DFT results

When the (110) surface of V4Pt5Au [P4/mmm] (5.7 Å film) is calculated with PBEsol, the vacuum work function is 4.98 eV.

When a (100) slab of AuCu2Zn (about 8 Å thick, with Hg for the outermost Au) is calculated with vdW-DF-cx, the vacuum work function is 3.82 eV.

We ran MS-PBEl on the (001) surface plane of Ni3Si4 [C2/m] (13.5 Å film) and found that its vacuum work function is 4.39 eV.

We ran r²SCAN+D3(BJ) on a sheet of TaSSe [R3m] (1 layer) (remark: doubtful) and found that its vacuum work function is 5.85 eV.

We ran PBEsol on the (100) surface plane of PtCu3 [I4/mmm] (9.3 Å film) and found that its vacuum work function is 4.99 eV.

We ran rVV10 on an atomically thin sheet of VSb3Se8 [R-3m] (2 layers) and found that its vacuum work function is 5.71 eV.

When the (001) surface plane of AuHf [P4/nmm] (12.5 Å film) is calculated with PBEsol, the vacuum work function is 4.11 eV.

We ran PBEsol on an I substitutional on S (site 2 of 2) in a sheet of ordered W0.75Mo0.25STe (1 in 12) (remark: doubtful) and found that its vacuum work function is 3.85 eV.

When the (11-20) surface of BaLa2Pt [R-3m] (4.2 Å film) is calculated with r²SCAN, the vacuum work function is 2.57 eV.

We ran r²SCAN on a (001) film of Ag8Cu (about 11 Å thick ({311} on the underlying cubic axes)) and found that its vacuum work function is 4.22 eV.

When the (010) surface of La3GaSi [P21/m] (9.7 Å film) is calculated with HSE06, the vacuum work function is 3.15 eV.

We ran HSE06 on the (110) surface of ScRuIn [I4mm] (9.5 Å film) (remark: doubtful) and found that its vacuum work function is 4.11 eV.

When the (11-20) surface plane of Ti3WAl2C2 [P3m1] (4.5 Å film) is calculated with r²SCAN, the vacuum work function is 3.79 eV.

When the (001) surface plane of PuSb [Fm-3m] (6.2 Å film) is calculated with HSE06, the vacuum work function is 4.37 eV.

We ran PBEsol on the (10-10) surface plane of Nb2FeGa3 [P63/mmc] (4.4 Å film) and found that its vacuum work function is 4.10 eV.

We ran PBEsol+SOC on the (100) surface of GdFe2B2 [I4/mmm] (5.4 Å film) and found that its vacuum work function is 4.02 eV.

When the (110) surface plane of RhCu4Al5 [P4/m] (9.3 Å film) is calculated with vdW-DF-C09, the vacuum work function is 4.10 eV.

We ran HSE12s on the (100) surface plane of FePt4 [I4/m] (9.2 Å film) and found that its vacuum work function is 5.00 eV.

We ran r²SCAN on the (100) surface plane of FePd8 [I4/mmm] (8.2 Å film) and found that its vacuum work function is 4.58 eV.

When a neutral P-on-Si antisite defect in a sheet of SiP (64-atom cell) is calculated with r²SCAN+D3(BJ) (remark: doubtful), the vacuum work function is 4.24 eV.

We ran r²SCAN on the (100) surface plane of ZrNiCuSi2 [I-4m2] (7.4 Å film) and found that its vacuum work function is 4.46 eV.

When the (11-20) surface plane of IrPd5 [P-6m2] (8.2 Å film) is calculated with r²SCAN+SOC, the vacuum work function is 4.82 eV.

We ran LDA on the (11-20) surface plane of Ti2InN [R3m] (4.6 Å film) and found that its vacuum work function is 3.94 eV.

When a (100) slab of RuAl8 (about 13 Å thick ({110} on the underlying cubic axes), with Ti for the outermost Al) is calculated with PBEsol, the vacuum work function is 3.56 eV.